crystal	symmetry	method	remark	result
Mg$_{4}$RbP$_{2}$As	P4/mmm, tetragonal	GGA-PBEsol	-	harmonic mean of the directional hole effective masses 0.870 m_0; Hill shear modulus 14.34 GPa; isotropic Young's modulus in the Voigt–Reuss–Hill (VRH) scheme 36.93 GPa; elastic modulus C$_{11}$ 85.61 GPa; elastic modulus C$_{12}$ 13.46 GPa
Ag2ThBr6	P-31m, no. 162	r2SCAN+D3(BJ)	doubtful	harmonic mean of the directional hole effective masses 1.313 m_0
ordered Si$_{2.5}$Ge$_{0.5}$C$_{2}$	I$\bar{4}$, tetragonal	r²SCAN	doubtful	harmonic mean of the directional hole effective masses 0.617 m_0
AgPbInS$_{3}$ (silver lead indium sulfide)	Cm, monoclinic	r²SCAN	doubtful	harmonic mean of the directional hole effective masses 1.315 m_0
Ba$_{3}$PtO$_{4}$ (barium platinum oxide)	I4/mmm, tetragonal	optB88-vdW	doubtful	harmonic mean of the directional hole effective masses 2.578 m_0
BaBi$_{2}$S$_{4}$ (barium bismuth sulfide)	R$\bar{3}$m, rhombohedral	rVV10	-	harmonic mean of the directional hole effective masses 0.560 m_0; Hill shear modulus 21.46 GPa; isotropic Young's modulus in the Voigt–Reuss–Hill (VRH) scheme 54.58 GPa; elastic modulus C$_{11}$ 81.32 GPa; elastic modulus C$_{12}$ 25.96 GPa
YHBrI	P63mc	LDA	-	harmonic mean of the directional hole effective masses 0.916 m_0; Hill shear modulus 20.97 GPa; isotropic Young's modulus in the Voigt–Reuss–Hill (VRH) scheme 52.17 GPa; elastic modulus C$_{11}$ 107.0 GPa; elastic modulus C$_{12}$ 24.37 GPa
K$_{2}$Li$_{2}$ZrSe$_{4}$ (potassium lithium zirconium selenide)	C222, orthorhombic	r2SCAN+D3(BJ)-ATM	-	harmonic mean of the directional hole effective masses 0.934 m_0
Ca4BiSeSI	I-4m2	r²SCAN	doubtful	harmonic mean of the directional hole effective masses 0.454 m_0
B$_{2}$AlP$_{2}$As	I$\bar{4}$m2, tetragonal	MN15-L	-	harmonic mean of the directional hole effective masses 0.315 m_0
ordered Cs$_{0.75}$Rb$_{0.25}$O	C2, monoclinic	LDA	-	harmonic mean of the directional hole effective masses 4.174 m_0; mixing enthalpy with respect to Cmce CsO and Cmce RbO -2.826 meV atom⁻¹
Na$_{6}$OTe$_{2}$	Fm$\bar{3}$m, cubic	r²SCAN	-	harmonic mean of the directional hole effective masses 1.570 m_0
ScCuSi$_{2}$O$_{6}$	R32, rhombohedral	OFR2	doubtful	harmonic mean of the directional hole effective masses 3.616 m_0
ScLaNa$_{2}$SeS$_{3}$	Pm, monoclinic	GGA-PBEsol	-	harmonic mean of the directional hole effective masses 0.607 m_0; Hill shear modulus 27.68 GPa; isotropic Young's modulus in the Voigt–Reuss–Hill (VRH) scheme 69.00 GPa; Hill-averaged Poisson ratio 0.246; longitudinal wave speed c$_{L}$ in a polycrystal 4.743 km/s
Cs$_{2}$SrZn$_{2}$S$_{4}$ (cesium strontium zinc sulfide)	C2/m, monoclinic	LDA	doubtful	harmonic mean of the directional hole effective masses 0.811 m_0
GaAl$_{3}$P$_{2}$AsSb	Pmm2, orthorhombic	GGA-PBEsol	doubtful	harmonic mean of the directional hole effective masses 0.365 m_0
La$_{2}$PdZnO$_{6}$ (lanthanum palladium zinc oxide)	R$\bar{3}$, rhombohedral	PBEsol+SOC	-	harmonic mean of the directional hole effective masses 2.324 m_0
Al4Sn2TeS	I-4	r²SCAN	doubtful	harmonic mean of the directional hole effective masses 0.513 m_0
NaLi$_{2}$KI$_{4}$ (sodium lithium potassium iodide)	I$\bar{4}$2m, tetragonal	mBEEF	doubtful	harmonic mean of the directional hole effective masses 2.170 m_0
Mg$_{2}$AsPS$_{6}$	R3, rhombohedral	rVV10	-	harmonic mean of the directional hole effective masses 1.109 m_0; Hill shear modulus 18.32 GPa; isotropic Young's modulus in the Voigt–Reuss–Hill (VRH) scheme 45.97 GPa; elastic modulus C$_{11}$ 100.2 GPa; elastic modulus C$_{12}$ 26.64 GPa
LiCd2GaS4	I-42m	GGA-PBEsol	-	harmonic mean of the directional hole effective masses 0.460 m_0; Hill shear modulus 19.17 GPa; isotropic Young's modulus in the Voigt–Reuss–Hill (VRH) scheme 51.20 GPa; elastic modulus C$_{11}$ 67.75 GPa; elastic modulus C$_{12}$ 41.14 GPa
Hf$_{2}$ZrSnSe$_{8}$ (hafnium zirconium tin selenide)	P3m1, trigonal	optB88-vdW	-	harmonic mean of the directional hole effective masses 0.317 m_0
AlGa$_{2}$B$_{2}$P$_{5}$	Cm, monoclinic	GGA-PBEsol	-	harmonic mean of the directional hole effective masses 0.376 m_0; Hill shear modulus 71.93 GPa; isotropic Young's modulus in the Voigt–Reuss–Hill (VRH) scheme 176.1 GPa; Hill-averaged Poisson ratio 0.224; Vickers hardness predicted by an empirical model 10.86 GPa
Na$_{3}$Fr$_{2}$BrCl$_{4}$	Cm, monoclinic	r²SCAN	doubtful	harmonic mean of the directional hole effective masses 2.296 m_0
AlGaB$_{2}$P$_{4}$	Amm2, orthorhombic	GGA-PBEsol	-	harmonic mean of the directional hole effective masses 0.272 m_0; Hill shear modulus 78.71 GPa; isotropic Young's modulus in the Voigt–Reuss–Hill (VRH) scheme 192.7 GPa; Hill-averaged Poisson ratio 0.224; Vickers hardness predicted by an empirical model 11.88 GPa
ordered Ta$_{2.5}$Nb$_{0.5}$N$_{5}$	Amm2, orthorhombic	HSE	doubtful	harmonic mean of the directional hole effective masses 0.542 m_0
Ca$_{3}$HfZr$_{2}$N$_{6}$ (calcium hafnium zirconium nitride)	C2/m, monoclinic	r²SCAN	-	harmonic mean of the directional hole effective masses 0.411 m_0; maximum zone-centre vibrational frequency of the computational cell 621.1 cm⁻¹; mixing enthalpy with respect to R$\bar{3}$m CaHfN$_{2}$ and R$\bar{3}$m CaZrN$_{2}$ 0.780 meV atom⁻¹
SrBO3	P1	GGA-PBEsol	doubtful	harmonic mean of the directional hole effective masses 3.082 m_0
BiCa$_{4}$S$_{2}$Br	I4/mmm, tetragonal	LDA	-	harmonic mean of the directional hole effective masses 0.362 m_0
GaAlBaB$_{2}$O$_{7}$	R3, rhombohedral	PBEsol+D3(BJ)	doubtful	harmonic mean of the directional hole effective masses 5.911 m_0
PdTl$_{2}$Br$_{6}$ (palladium thallium bromide)	Fm$\bar{3}$m, cubic	HSE	doubtful	harmonic mean of the directional hole effective masses 1.218 m_0
InTlAl3Sb5	Imm2	TM	-	harmonic mean of the directional hole effective masses 0.090 m_0